DFT results

Q: What does RPBE ΔSCF on r2SCAN+rVV10 geometries give for a Cl atom (in Cl3Si; bonded to Si; accepting 2 H bonds from N; one of 3 alike) of the adsorbed product of the step N-H* + SiCl4 → N-SiCl3* + HCl on TiN(111), with a full layer of NH in the places of the next N (coverage 1.08 per nm²) (remark: its lab check passed, but had no case like this; an idealized termination; the product may have lower forms)?
A: The core-level Cl 2p3/2 binding energy (from the Fermi level, calibrated to one measured line) is 200.41 eV.